Computed values

W2CSi (Pmm2)
functional: r²SCAN
density of states within about 0.2 eV of the Fermi level: 0.466 states/eV per atom
mean Fermi velocity: 3.450 10⁵ m/s
Drude plasma energy (mean over directions): 3.738 eV
resistivity times mean free path, ρλ (mean over directions): 14.86 10⁻¹⁶ Ω m²

rocksalt NbC (Fm-3m)
functional: r²SCAN
density of states within about 0.2 eV of the Fermi level: 0.345 states/eV per atom
mean Fermi velocity: 8.594 10⁵ m/s